First-principles data

ωB97X-D3(BJ) predicts that gaseous AsHI⁻ (singlet, anion of: hydridoiodoarsenic) has a Hirshfeld charge of the arsenic atom of -0.52 e, a Hirshfeld charge of the hydrogen atom of -0.09 e and a Hirshfeld charge of the iodine atom of -0.39 e.
ωB97X-D3(BJ) gives gaseous AsI (name: arsenic monoiodide) a Hirshfeld charge of the arsenic atom of 0.06 e, a Hirshfeld charge of the iodine atom of -0.06 e, a Hirshfeld atomic spin population of arsenic of 1.74 and a Hirshfeld atomic spin population of iodine of 0.26.
ωB97X-D3(BJ) gives gaseous AsH(NH2)⁻ (singlet, anion of: amidohydridoarsenic) a Hirshfeld charge of the arsenic atom of -0.59 e, a Hirshfeld partial charge on the terminal hydrogen bound to the central arsenic of -0.13 e and a Hirshfeld fragment charge of the amide (NH2) ligand of -0.28 e.
ωB97X-D3(BJ) gives gaseous As(OEt) (name: ethoxoarsenic) a Hirshfeld charge of the arsenic atom of 0.13 e, a Hirshfeld fragment charge of the ethoxido ligand of -0.13 e, a Hirshfeld atomic spin population of arsenic of 1.77 and a Hirshfeld ρ_spin(OEt) of 0.23.
ωB97X-D3(BJ) predicts that gaseous AsH(CF3)⁺ (singlet, rearranged, cation of: hydrido(trifluoromethyl)arsenic) has a Hirshfeld charge of the arsenic atom of 0.57 e and a Hirshfeld charge of the hydrogen atom of 0.06 e.
ωB97X-D3(BJ) gives gaseous AsMe2(NCO)⁺ (doublet, cation of: (isocyanato)dimethylarsine) a Hirshfeld charge of the arsenic atom of 0.61 e, a q_Hirshfeld per Me ligand of 0.18 e, a Hirshfeld charge on the isocyanato ligand of 0.03 e, a Hirshfeld atomic spin population of arsenic of 0.61, a spin population (Hirshfeld) of each Me ligand of 0.11 and a Hirshfeld spin population on the isocyanato ligand of 0.18.
ωB97X-D3(BJ) predicts that gaseous AsH2(OSiMe3)⁺ (doublet, cation of: (trimethylsiloxy)arsine) has a Hirshfeld charge of the arsenic atom of 0.63 e, a Hirshfeld partial charge of each terminal H ligand at the As center of 0.08 e, a Hirshfeld charge on the trimethylsiloxo ligand of 0.21 e, a Hirshfeld atomic spin population of arsenic of 0.61, an integrated spin density per monoatomic H ligand of the central As (Hirshfeld partitioning) of 0.07 and a Hirshfeld spin population on the trimethylsiloxo ligand of 0.25.
ωB97X-D3(BJ) predicts that gaseous AsN⁺ (doublet, cation of: arsenic mononitride) has a Hirshfeld charge of the arsenic atom of 0.99 e, a Hirshfeld charge of the nitrogen atom of 0.01 e, a Hirshfeld atomic spin population of arsenic of 0.21 and a Hirshfeld atomic spin population of nitrogen of 0.79.
ωB97X-D3(BJ) predicts that gaseous AsH2(NMe2)⁺ (doublet, cation of: (dimethylamino)arsine) has a Hirshfeld charge of the arsenic atom of 0.41 e, a Hirshfeld partial charge of each terminal H ligand at the As center of 0.04 e, a Hirshfeld charge of the dimethylamido group of 0.51 e, a Hirshfeld atomic spin population of arsenic of 0.14, an integrated spin density per monoatomic H ligand of the central As (Hirshfeld partitioning) of 0.03 and a Hirshfeld α − β electron population of the N(CH₃)₂ fragment of 0.79.
ωB97X-D3(BJ) gives gaseous As(CF3)2⁻ (singlet, anion of: bis(trifluoromethyl)arsenic) a Hirshfeld charge of the arsenic atom of -0.35 e and a Hirshfeld charge on each trifluoromethyl ligand of -0.32 e.
ωB97X-D3(BJ) gives gaseous AsClBr⁻ (singlet, anion of: bromochloroarsenic) (remark: a ground state's spin is unsure) a Hirshfeld charge of the arsenic atom of -0.32 e, a Hirshfeld charge of the chlorine atom of -0.34 e and a Hirshfeld charge of the bromine atom of -0.35 e.
ωB97X-D3(BJ) gives gaseous AsHBr2 (name: dibromoarsine) a Hirshfeld charge of the arsenic atom of 0.24 e, a Hirshfeld charge of the hydrogen atom of 0.00 e and a net charge on each Br atom from Hirshfeld population analysis of -0.12 e.